DFT results

crystal, system, method, remark, "C 1s core-level binding energy (CLBE, from the surface's pre-adsorption vacuum level, aligned to one measured peak) [eV]"
a-SiO2 (4.1 Si-CH3/nm²), "C atom (in a molecule with no bond to the surface; bonded to 2 H, O and C; one of 4 alike) of intact adsorbed Si(OEt)4, adsorption density 0.69 nm⁻²", HSE06 ΔSCF on r²SCAN+rVV10 geometries, "its lab check passed, but had no case like this; one small patch, and a learned potential made the glass", 291.02